## Al₂InAsSb₂ (No. 156), (11-20)-oriented surface, 4.4 Å thin film
WC results
remark: doubtful: it includes the strain energy of another functional's geometry
surface energy σ: 0.45 J/m²

## Ti₆BGa₂ (No. 189)
DFT (PBEsol) results
average volume per atom: 14.9 Å³/atom